With HSE06 on r²SCAN geometries, we obtain for interstitial K at the perfect 60° dislocation in Si (space group Fd-3m) (Burgers vector 1/2⟨110⟩, line along ⟨110⟩, glide plane (111), core structure: glide set, with a 5/7 ring and its core atoms paired along the line, one defect per 15.4 Å of line) (remark: the same calculation in r2SCAN missed its lab check) an Eb to the dislocation (Eb > 0 attractive), EF − E_VBM = 0.23 eV of 4.37 eV and an Eb to the dislocation (Eb > 0 attractive), EF − E_VBM = 0.73 eV of 4.37 eV.

Calculations on C-site S at the 90° Si-core Shockley partial in silicon carbide (space group F-43m) (Burgers vector 1/6⟨112⟩, line along ⟨110⟩, glide plane (111), core structure: glide set, with the double-period reconstruction, one defect per 12.3 Å of line) with r2SCAN (remark: this method missed its lab check in Si) yield an Eb to the dislocation (Eb > 0 attractive), EF − E_VBM = 0.52 eV of 1.25 eV and an Eb to the dislocation (Eb > 0 attractive), EF − E_VBM = 1.72 eV of 1.25 eV.